DFT results

formula	symmetry	system	method	remark	result
V at an W site in a-W$_4$N	-	average over sites	r2SCAN meta-GGA	a learned potential made the glass	Bader charge of V 0.91 e; Bader volume of V 10.4 Å³; magnetic moment of V 0 μB; distance from V to its nearest atom 2.28 Å
TaSi$_2$	P6$_2$22, No. 180	vacancy-mediated vanadium diffusion, on the Ta sublattice, in a pair with one Ta vacancy	r2SCAN meta-GGA	-	Bader charge of V (in the lowest state) 0.90 e; magnetic moment of V (in the lowest state) 0 μB; relaxation volume (in the lowest state) -9.8 Å³; shortest V-Si distance (in the lowest state) 2.51 Å; shortest V-Ta distance (in the lowest state) 3.22 Å
TiSi	Pnma, No. 62	vacancy-mediated vanadium diffusion, replacing titanium, paired with a titanium vacancy, with b < c < a	r2SCAN meta-GGA	-	Bader charge of V (at the transition state) 0.74 e; magnetic moment of V (at the transition state) 1.56 μB; relaxation volume (at the transition state) 4.7 Å³; shortest V-Si distance (at the transition state) 2.32 Å; shortest V-Ti distance (at the transition state) 2.61 Å
single V atom on unsupported 1H-phase MoSe$_2$ monolayer with one substitutional O at an upper-face Se site	-	adsorption geometry, approach from the underside	r2SCAN+rVV10	-	Bader charge of V 0.94 e; Hirshfeld moment of V 3.22 μB; net spin moment 5 μB; shortest V-Se distance 2.41 Å; shortest V-Mo distance 2.95 Å